TiCrAl6 [P4/mmm], neutral Ti vacancy, 32-atom cell; HISS; density of states within about 0.4 eV of the Fermi level: 0.286 states/eV per atom; spin polarisation near the Fermi level: -28.02 %; net spin moment of the cell: 11.87 μB; largest spin moment on one atom: 3.540 μB
intermetallic TiMn₂Pt [P4/mmm], Zr at the Ti position, substitution level 1/8; PBEsol; density of states within about 0.4 eV of the Fermi level: 1.137 states/eV per atom; net spin moment of the cell: 0.000 μB; largest spin moment on one atom: 2.572 μB
Nb2W6Mo3 [C2/m]; PBEsol; density of states within about 0.4 eV of the Fermi level: 0.496 states/eV per atom; shear modulus (Hill average): 130.7 GPa; Young's modulus (Hill average): 339.9 GPa; Poisson's ratio (Hill average): 0.300; longitudinal speed of sound in a polycrystal: 5.525 km/s; transverse speed of sound in a polycrystal: 2.952 km/s
intermetallic Al₃NiPt [P3m1]; PBEsol; density of states within about 0.4 eV of the Fermi level: 0.236 states/eV per atom; energy of mixing from Al3Ni2 and Al3Pt2 in the P-3m1 structure: 12.88 meV/atom
Cl₈NW₂ [P-1], Br at the Cl position (site 4 of 4), substitution level 1/24; rVV10; density of states within about 0.4 eV of the Fermi level: 0.629 states/eV per atom
Pt2Se3Te [Pm]; r²SCAN; density of states within about 0.4 eV of the Fermi level: 0.277 states/eV per atom
Hf₃Ta₄NbC₈ (hafnium tantalum niobium carbide) [P2/m], Bi at the Ta position (site 1 of 3), substitution level 1/8; HSE06; density of states within about 0.4 eV of the Fermi level: 0.193 states/eV per atom
Cr₃Cu₂SbSe₈ [R-3m], neutral H interstitial, 28-atom supercell; PBEsol; density of states within about 0.4 eV of the Fermi level: 0.282 states/eV per atom; spin polarisation near the Fermi level: 31.49 %; net spin moment of the cell: 16.14 μB; largest spin moment on one atom: 2.728 μB
CGe₂Si₃ [Imm2]; r²SCAN; density of states within about 0.4 eV of the Fermi level: 0.066 states/eV per atom
PdPtNi₄B₂ (palladium platinum nickel boride) [Pm]; PBEsol; density of states within about 0.4 eV of the Fermi level: 0.751 states/eV per atom
Pt2Si [I4/mmm], Ca substituting for Pt, 1 in 16; HSE06; density of states within about 0.4 eV of the Fermi level: 0.328 states/eV per atom
ZrMoO₄ (zirconium molybdenum oxide) [Cmmm], neutral Zr vacancy defect, 24-atom supercell; HSE06; density of states within about 0.4 eV of the Fermi level: 0.022 states/eV per atom; spin polarisation near the Fermi level: 99.58 %; net spin moment of the cell: 4 μB; largest spin moment on one atom: 0.718 μB
intermetallic MnPd₃Pt₂ [C2]; HSE06 (remark: not the ground state); density of states within about 0.4 eV of the Fermi level: 0.507 states/eV per atom; spin polarisation near the Fermi level: -36.54 %; largest spin moment on one atom: 4.460 μB; energy of mixing from MnPt5 and MnPd5 in the C2/m structure: -33.74 meV/atom
D03 Fe3Ga [Fm-3m], W substituting for Fe (next to 4 Fe and 4 Ga), 1 in 24; r²SCAN; density of states within about 0.4 eV of the Fermi level: 0.698 states/eV per atom; spin polarisation near the Fermi level: -49.63 %; net spin moment of the cell: 58.09 μB; largest spin moment on one atom: 2.788 μB
NbSe₃TeW [P3m1], Sb at the Te position (site 2 of 2), substitution level 1/6; optB88-vdW; density of states within about 0.4 eV of the Fermi level: 0.559 states/eV per atom
Ta2PdS6 [C2/m], Ir substituting for Ta, 1 in 6; HISS (remark: doubtful: the average over energy may be far from the value at the Fermi level itself, and can even change the other way); density of states within about 0.4 eV of the Fermi level: 0.010 states/eV per atom
Cr3Si-type triniobium aluminide, Be at the Al position, substitution level 1/8; r2SCAN+SOC; density of states within about 0.4 eV of the Fermi level: 1.175 states/eV per atom
intermetallic RuCo₃CuAl₃ [P4mm], Zn at the Al position (next to 8 Al, 4 Co, 1 Cu and 1 Ru), substitution level 1/12; r2SCAN+rVV10; density of states within about 0.4 eV of the Fermi level: 0.604 states/eV per atom; spin polarisation near the Fermi level: -42.97 %; net spin moment of the cell: 17.44 μB; largest spin moment on one atom: 1.995 μB
YCuZnAl2 [I4mm], neutral Zn vacancy, 25-atom cell; PBEsol (remark: doubtful: the average over energy may be far from the value at the Fermi level itself, and can even change the other way); density of states within about 0.4 eV of the Fermi level: 0.470 states/eV per atom
MoS₂TaTe₂, 2D form; PBEsol; density of states within about 0.4 eV of the Fermi level: 0.672 states/eV per atom
Ca₂Ir₃Si (calcium iridium silicide) [R-3m]; TPSS; density of states within about 0.4 eV of the Fermi level: 0.643 states/eV per atom
Ba₆FO₅ [C2/m], As at the O position (site 2 of 3), substitution level 1/15; HSE06; density of states within about 0.4 eV of the Fermi level: 0.149 states/eV per atom
NbMo3N4 [P3m1], W substituting for Nb (site 1 of 2), 25% W; AM05; density of states within about 0.4 eV of the Fermi level: 0.378 states/eV per atom
La2FeIr3P4 [P-4m2]; HSE06; density of states within about 0.4 eV of the Fermi level: 0.317 states/eV per atom